PBEsol ΔSCF on r2SCAN+rVV10 geometries run on uncovered (110) face of molybdenum, surface Mo atom (bonded to 10 Mo, and to N of the adsorbate; 0.1 Å above the adsorbate-free surface's top heavy atom) beside intact adsorbed NF3, coverage 0.89 per nm² (remark: its lab check passed, but had no case like this; at best metastable, as a reacted form is lower) finished: Fermi-referenced Mo 3d5/2 XPS binding energy calibrated to a single measured peak = 227.69 eV, Mo 3d5/2 relative binding energy (substrate line set to zero) = -0.21 eV